DFT results

Within optB88-vdW//rev-vdW-DF2, the reaction cyclo[C(CH3)(Si)CHCHCHCH]* → (MeCp)* + Si* on Sc/Si-terminated ScSi(010) (axes c < a < b) (remark: the same calculation in rev-vdW-DF2 missed its lab check) is found to have an activation energy from the adsorbed reactant of 0.19 eV. the reaction HfCp2Cl* → HfCp2* + Cl* on Hf/N-terminated HfN(100) was studied in rev-vdW-DF2 (remark: this method missed its lab check), where its activation energy from the adsorbed reactant equals 0.55 eV. CH2C* dissociation to CHC* and H* on Mo/Si-terminated t-MoSi2(110) was studied in optB88-vdW//rev-vdW-DF2 (remark: the same calculation in rev-vdW-DF2 missed its lab check; a much lower path may exist), where its activation energy from the adsorbed reactant equals 1.71 eV. *H2O2 → *OOH + *H on CH2CHCH2*-precovered Ir(111), 2.9 CH2CHCH2* nm⁻² (supercell area of 1.03 nm²) was studied in r2SCAN+rVV10//rev-vdW-DF2 (remark: the same calculation in rev-vdW-DF2 missed its lab check on clean surfaces' barriers), where its activation energy from the adsorbed reactant equals 0.47 eV. decomposition of adsorbed Ru(CO)4 to adsorbed Ru(CO)3 and adsorbed CO on Ru(0001) with 7.9 preadsorbed O atoms per nm² (supercell area of 1.02 nm²) was studied in r2SCAN+rVV10//rev-vdW-DF2 (remark: the same calculation in rev-vdW-DF2 missed its lab check on clean surfaces' barriers; a ligand is bound by another atom than usual), where its activation energy from the adsorbed reactant equals 0.21 eV. Within r2SCAN+rVV10//rev-vdW-DF2, the reaction Al(dmap)Cl* → AlCl* + dmap* on Al/Cu-terminated θ-CuAl2(101) (dmap: 1-dimethylamino-2-propoxide) (remark: the same calculation in rev-vdW-DF2 missed its lab check) is found to have an activation energy from the adsorbed reactant of 1.54 eV. Within optB88-vdW//rev-vdW-DF2, the reaction Rh(EtCp)(chd)* → Rh(cyclo[C(CHCH3)CHCHCHCH])(chd)* + H* on Rh(111) precovered with 5.7 NH per nm² (1.57 nm² cell, chd: 1,3-cyclohexadiene) (remark: the same calculation in rev-vdW-DF2 missed its lab check on clean surfaces' barriers; the barrier may be too high, as the path starts above the reactants' lowest state) is found to have an activation energy from the adsorbed reactant of 1.49 eV. the surface reaction AlH2F_ads → AlHF_ads + H_ads on RuAl(110), Al/Ru termination was studied in rev-vdW-DF2 (remark: this method missed its lab check; the top lies below the separated reactants or products), where its activation energy from the adsorbed reactant equals 0.03 eV and its transition-state energy referenced to the vapor-phase reactant equals -3.74 eV.